Q: What does HSE06 hybrid DFT give for an Al substitutional on Si (Al_Si) in La2Fe2GeSi (P4mm, #99) (1 in every 4 substituted) (remark: doubtful: it includes the strain energy of another functional's geometry)?
A: The ΔE_sub is 1.22 eV.

Q: What does DFT-LDA give for an As substitutional on Se (As_Se) in Cu2HgSnSeTe3 (Cm, #8) (1 in every 4 substituted) (remark: doubtful: it includes the strain energy of another functional's geometry)?
A: The ΔE_sub is 0.70 eV.

Task: estimate the r2SCAN meta-GGA result for a Cu substitutional on Pt (Cu_Pt) in Zr4PtAg (P4/mmm, #123) (1 in every 4 substituted).
Answer: ΔE_sub 1.93 eV

Task: estimate the r2SCAN meta-GGA result for an In substitutional on Sn (In_Sn) in CaLa2CSn (P2/m, #10) (1 in every 6 substituted).
Answer: ΔE_sub 1.07 eV

Q: What does r2SCAN meta-GGA give for an As substitutional on Ge (As_Ge) (9-fold site) in LaNi6Ge4 (P-6m2, #187) (1 in every 12 substituted)?
A: The ΔE_sub is -0.10 eV.

Task: estimate the r2SCAN+D3(BJ)-ATM result for Ta substituting for Zr (next to 1 B and 5 N) in Zr5BN4 (I4/m) (1 in 15).
Answer: ΔE_sub 1.55 eV

Task: estimate the DFT (PBEsol) result for an In substitutional on Ga (In_Ga) (site 8 of 8) in ordered GaAs0.5Sb0.5 (P1, #1) (1 in every 16 substituted).
Answer: ΔE_sub 0.31 eV

Q: What does HSE06 hybrid DFT give for a Sb substitutional on As (Sb_As) (site 3 of 3) in ordered GaP0.625As0.375 (P1, #1) (1 in every 6 substituted) (remark: doubtful: it includes the strain energy of another functional's geometry)?
A: The ΔE_sub is 0.80 eV.

Q: What does HSE06 hybrid DFT give for a Ti substitutional on Bi (Ti_Bi) (3-fold site) in pilsenite (Bi4Te3) (R-3m, #166) (1 in every 16 substituted) (remark: doubtful: it includes the strain energy of another functional's geometry)?
A: The ΔE_sub is 1.20 eV.

Q: What does DFT (PBEsol) give for Zr substituting for Hf (8-fold site) in Hf5Ir3 (P63/mcm) (1 in 20)?
A: The ΔE_sub is 0.05 eV.

Q: What does TM give for an O substitutional on Se (O_Se) in stannite Cu2ZnSnSe4 (1 in every 16 substituted) (remark: doubtful: it includes the strain energy of another functional's geometry)?
A: The ΔE_sub is -0.73 eV.

Q: What does PET-OMat-S (machine-learned potential) give for a Cs substitutional on Rb (Cs_Rb) (site 2 of 2) in Rb2ThSnS4 (P2/m, #10) (1 in every 8 substituted)?
A: The ΔE_sub is 0.03 eV.

Task: estimate the SevenNet-0 (machine-learned potential) result for a Co substitutional on Fe (Co_Fe) in HfFe6Ge4Si2 (P6/mmm, #191) (1 in every 18 substituted).
Answer: ΔE_sub -0.08 eV

Task: estimate the PET-MAD-S 1.6 (machine-learned potential) result for a K substitutional on Cs (K_Cs) in Cs2PdI2Cl4 (I4/mmm, #139) (1 in every 8 substituted).
Answer: ΔE_sub 0.43 eV

Task: estimate the MS1 result for Al substituting for B in AlB2-type ZrB2 (P6/mmm) (1 in 16) (remark: doubtful: it includes the strain energy of another functional's geometry).
Answer: ΔE_sub 3.29 eV

Task: estimate the DFT (PBEsol) result for Ga substituting for Si in HfRh4Zn2Si (P4/mmm) (1 in 4).
Answer: ΔE_sub 0.25 eV

Q: What does DFT (PBEsol) give for a Si substitutional on Tl (Si_Tl) in AuTlS2 (P4/mbm, #127) (1 in every 8 substituted)?
A: The ΔE_sub is 2.45 eV.

Q: What does r2SCAN meta-GGA give for a Cd substitutional on Mg (Cd_Mg) (site 1 of 2) in ordered Mg0.5Hg0.5S (P1, #1) (1 in every 8 substituted)?
A: The ΔE_sub is 1.69 eV.

Q: What does mBEEF give for a Pb substitutional on Al (Pb_Al) in full-Heusler ScAu2Al (1 in every 8 substituted) (remark: doubtful: it includes the strain energy of another functional's geometry)?
A: The ΔE_sub is 1.20 eV.

Q: What does HSE06 hybrid DFT give for a Ni substitutional on Rh (Ni_Rh) in Nb2RhCo2 (P4/mbm, #127) (1 in every 6 substituted)?
A: The ΔE_sub is 1.11 eV.

Q: What does SCAN+rVV10 give for a Bi atom occupying an Ir lattice site (site 1 of 2) in orthorhombic Ir₂Si (No. 62) (substituted fraction x = 1/16) (remark: doubtful: it includes the strain energy of another functional's geometry)?
A: The ΔE_sub is 4.48 eV.

Q: What does MS-B86bl give for a vanadium substitutional on W (next to 1 S and 5 Se) in TaW3S3Se5 (P1, #1) (1 in every 6 substituted) (remark: doubtful: it includes the strain energy of another functional's geometry)?
A: The ΔE_sub is -0.25 eV.

Task: estimate the mBEEF result for a Ce substitutional on Ta (Ce_Ta) (3-fold site) in ε-TaN (P-62m, #189) (1 in every 18 substituted) (remark: doubtful: it includes the strain energy of another functional's geometry).
Answer: ΔE_sub 1.05 eV

Q: What does r2SCAN+D3(BJ) give for a Cr substitutional on Ga (Cr_Ga) (site 1 of 2) in ε-GaSe (1 in every 16 substituted) (remark: doubtful)?
A: The ΔE_sub is 1.41 eV.

Q: What does SevenNet-l3i5 (machine-learned potential) give for a Hf substitutional on Y (Hf_Y) in Y2AgNi3Ge4 (C222, #21) (1 in every 6 substituted)?
A: The ΔE_sub is 1.33 eV.

Task: estimate the DFT-LDA result for an I substitutional on Te (I_Te) (next to 3 Sn) in HfSnSe2Te2 (P3m1, #156) (1 in every 8 substituted) (remark: doubtful: it includes the strain energy of another functional's geometry).
Answer: ΔE_sub -1.19 eV

Q: What does PET-OMat-S (machine-learned potential) give for a Bi substitutional on Te (Bi_Te) (next to 6 Pb) in PbSnSeTe (R-3m, #166) (1 in every 8 substituted)?
A: The ΔE_sub is 1.33 eV.

Task: estimate the PET-OMat-S (machine-learned potential) result for a Zn substitutional on Ga (Zn_Ga) (site 2 of 3) in In3Ga3AlAs7 (Cm, #8) (1 in every 9 substituted).
Answer: ΔE_sub 0.34 eV

Task: estimate the LAK result for an As substitutional on Si (As_Si) (site 2 of 2) in Ti4Pt4GeSi3 (I-42m, #121) (1 in every 6 substituted) (remark: doubtful: it includes the strain energy of another functional's geometry).
Answer: ΔE_sub 1.10 eV

Task: estimate the MACE-MPA-0 (machine-learned potential) result for Al substituting for Si in MnCo2Si (P4/mmm) (1 in 8).
Answer: ΔE_sub 0.12 eV

Q: What does DFT (PBEsol) give for a N substitutional on C (N_C) (next to 6 Hf) in Hf2Ti3Al2C3 (R3m, #160) (1 in every 12 substituted)?
A: The ΔE_sub is -2.20 eV.

Q: What does r2SCAN meta-GGA give for a Ga substitutional on Ti (Ga_Ti) in ZrTiSe3Te (P3m1, #156) (1 in every 4 substituted) (remark: doubtful: it includes the strain energy of another functional's geometry)?
A: The ΔE_sub is 2.62 eV.